## Pb₂MgSnSe₄ [P2/m, No. 10], +2.25% uniaxial strain along [010]
DFT (PBEsol) results
remark: without LO-TO splitting
highest zone-center phonon frequency: 178 cm-1

## ordered In₀.₂₅Al₀.₇₅N [Pmm2, No. 25]
DFT (PBEsol) results
remark: without LO-TO splitting
highest zone-center phonon frequency: 732 cm-1

## Ge₄RuP₄ [P1, No. 1], +3% biaxial strain in the (001) plane, other dimensions held
HSE06 hybrid DFT results
remark: without LO-TO splitting
highest zone-center phonon frequency: 402 cm-1

## Ta₂Si₃C₅ [P3m1, No. 156]
r2SCAN meta-GGA results
remark: without LO-TO splitting
highest zone-center phonon frequency: 819 cm-1